Zn₂Nb [#227]; GGA-PBE; bulk modulus B_0 157 GPa
W2IrCu [Pmm2]; PET-OMat-S (machine-learned potential); bulk modulus B_0 269 GPa
In2PAs [R-3m]; GGA-PBEsol; bulk modulus B_0 78 GPa
TiSiC2 [P-4m2], -0.8% biaxial strain in the (110) plane; GGA-PBEsol; bulk modulus B_0 194 GPa
Ga₂PAs [#166]; PET-OMat-S (machine-learned potential); bulk modulus B_0 77 GPa
VNb₂CN₂ [#107]; GGA-PBEsol; bulk modulus B_0 318 GPa
RuRhAgTi [F-43m]; GGA-PBEsol; bulk modulus B_0 211 GPa
PtCuAl [Imm2]; LDA; bulk modulus B_0 200 GPa
AuPt [#123]; GGA-PBEsol; bulk modulus B_0 226 GPa
hexagonal VB₂; r²SCAN; bulk modulus B_0 296 GPa [experiment: bulk modulus 322 GPa]
WV [#221]; GGA-PBEsol; bulk modulus B_0 265 GPa
PtMo [#51]; PET-OMAD-S (machine-learned potential); bulk modulus B_0 288 GPa
InBN2 [P-4m2]; GGA-PBEsol; bulk modulus B_0 220 GPa
β-Mg₂Si; PET-OMAD-S (machine-learned potential); bulk modulus B_0 52 GPa [experiment: bulk modulus 55 GPa (Voigt average from measured stiffnesses)]
Mo₂WTa [#35]; PET-OMAD-S (machine-learned potential); bulk modulus B_0 248 GPa
AlAg [#164]; PET-OMAD-S (machine-learned potential); bulk modulus B_0 99 GPa